Calculated properties

According to r²SCAN+D3(BJ), SnGe2O6 [P-31m] has a volume of 10 Å³ per atom. According to DFT-r2SCAN, Hf3TiCN3 [P3m1] has a volume of 11 Å³ per atom. According to MACE-MPA-0 (machine-learned potential), LaCeIr2Ga6 [Amm2] (ε_biax = +1% in the (001) plane) has a volume of 20 Å³ per atom. At the LAK level, Ti4NiZn [P4/mmm] shows a volume of 16 Å³ per atom. At the DFT-PBEsol level, MgMoRu2 [P4/mmm] shows a volume of 15 Å³ per atom. At the DFT-HSE06 level, WZnAl2 [I-4m2] (ε_biax = +1% in the (001) plane) shows a volume of 15 Å³ per atom. At the DFT-PBEsol level, Nb2W4Mo3 [P-3m1] shows a volume of 16 Å³ per atom. At the DFT (LDA) level, CsKPdCl4 [Pmmm] (ε_biax = -3% in the (001) plane) shows a volume of 28 Å³ per atom. At the SevenNet-0 (machine-learned potential) level, Mg6SO3Se2 [P1] (ε_biax = +1% in the (100) plane) shows a volume of 18 Å³ per atom. According to DFT-HSE06, ZrCoNiZn [F-43m] (uniaxial strain ε = -0.5% along [111]) has a volume of 14 Å³ per atom. According to DFT-HSE06, Cu2In [C2/c] (ε_biax = -1.2% in the (010) plane) has a volume of 15 Å³ per atom. At the r²SCAN+D3(BJ) level, ordered Cd0.25Hg0.25Zn0.5Te [I-4] shows a volume of 31 Å³ per atom. At the DFT-r2SCAN level, NaCl-type aluminum phosphide shows a volume of 16 Å³ per atom. According to DFT (LDA), CsAuC2 [P4/mmm] has a volume of 27 Å³ per atom. At the DFT-HSE06 level, RuCu3 [P-6m2] shows a volume of 12 Å³ per atom. According to DFT-PBEsol, YCo4Ga [F-43m] (uniaxial strain ε = -2% along [001]) has a volume of 13 Å³ per atom. According to DFT-PBEsol, BaSbAsO6 [P312] (external pressure of 4 GPa) has a volume of 14 Å³ per atom. According to vdW-DF3-opt1, ordered Ba2Zn0.5Cd0.5 [Cmmm] has a volume of 42 Å³ per atom. At the DFT-r2SCAN level, SrAgIn [Imm2] shows a volume of 28 Å³ per atom. At the DFT-r2SCAN level, Co3Ga2Al [P4/mmm] shows a volume of 11 Å³ per atom. According to SevenNet-0 (machine-learned potential), Mg2AuCu3 [R-3m] has a volume of 16 Å³ per atom. According to r²SCAN+SOC, Sr2Ag [Pnnm] (at 4 GPa) has a volume of 37 Å³ per atom. At the DFT-HSE06 level, Sc2RuNi [P4/mmm] (external pressure of 10 GPa) shows a volume of 15 Å³ per atom. At the DFT-PBEsol level, TiRhPtIn [I-4m2] shows a volume of 16 Å³ per atom. At the PBEsol+D3(BJ) level, Ga2AlP2Sb [I-4m2] shows a volume of 22 Å³ per atom. At the DFT-HSE06 level, CuZnHgBS4 [I-4] shows a volume of 18 Å³ per atom. According to DFT-r2SCAN, Ti2CSi [Pmc21] has a volume of 12 Å³ per atom. According to PET-OMat-S (machine-learned potential), Au3Al [Imm2] (remark: doubtful: it relaxed to a cell whose proportions differ from the given one's by over 8%) has a volume of 18 Å³ per atom. According to mBEEF, MgSc2ZrN4 [I-42m] has a volume of 14 Å³ per atom. At the rev-vdW-DF2 level, SnGeO2 [P4/nmm] (+1% uniaxial strain along [100]) shows a volume of 17 Å³ per atom. At the HSEsol level, TiVW2 [Cmmm] shows a volume of 15 Å³ per atom. At the r²SCAN+D3(BJ)-ATM level, MgCdZnTeO6 [R3] shows a volume of 11 Å³ per atom.